Simulation summary

TaZrSeTe3 (#156) (+1% biaxial strain in the (0001) plane, other dimensions held) was studied in r2SCAN+SOC, where its DOS within ~0.2 eV of EF equals 0.490 states/eV per atom.
Within LDA, Mo2P3 (#187) (+1.5% biaxial strain in the (0001) plane) is found to have a DOS within ~0.2 eV of EF of 0.213 states/eV per atom, a strain energy Es of 5.500 meV atom⁻¹ and a mean biaxial stress (tension positive) of 3.949 GPa.
Within HSE06, Rh2IrV3 (#12) is found to have a DOS within ~0.2 eV of EF of 0.746 states/eV per atom.
Within HSE06, Hf3Fe2Ni (P4/mmm) is found to have a DOS within ~0.2 eV of EF of 0.526 states/eV per atom, a VRH shear modulus G of 89.07 GPa, an E_VRH of 227.3 GPa, an elastic stiffness constant C11 of 309.4 GPa, an elastic stiffness constant C12 of 78.94 GPa and an elastic stiffness constant C13 of 118.2 GPa.
SnHgCu2Se2Te2 (#42) was studied in PBEsol+D3(BJ), where its DOS within ~0.2 eV of EF equals 0.109 states/eV per atom.
Within PBEsol, Ni2Ge (P63/mmc) (+1% biaxial strain in the (0001) plane) is found to have a DOS within ~0.2 eV of EF of 0.613 states/eV per atom, a strain energy Es of 3.155 meV atom⁻¹ and a mean biaxial stress (tension positive) of 4.365 GPa.
Within optB88-vdW, ZrCo2Ge2 (#139) (-1.6% biaxial strain in the (110) plane) is found to have a DOS within ~0.2 eV of EF of 0.667 states/eV per atom.
Within r2SCAN+rVV10, La2Ni2Al (Immm) is found to have a DOS within ~0.2 eV of EF of 0.739 states/eV per atom.